B6 Mg4 O13 (I-43m, cubic) by derived from first-order quasi-harmonic phonons in HSE06 (with r2SCAN's k-mesh correction) => HSE06-calculated strength of the thermoelastic relaxation at 300 K 1.82 parts per thousand
Mg4 N12 P6 Te1 (R3m, rhombohedral) by derived from first-order quasi-harmonic phonons in HSE06 (with r2SCAN's k-mesh correction) => HSE06-calculated strength of the thermoelastic relaxation at 300 K 1.17 parts per thousand
N3 P1 Si1 (Cc, monoclinic) by derived from first-order quasi-harmonic phonons in HSE06 (with r2SCAN's k-mesh correction) => HSE06-calculated strength of the thermoelastic relaxation at 300 K 0.30 parts per thousand
Ba3 O5 Si1 (I4/mcm, tetragonal) by derived from first-order quasi-harmonic phonons in HSE06 (with r2SCAN's k-mesh correction) => HSE06-calculated strength of the thermoelastic relaxation at 300 K 55.94 parts per thousand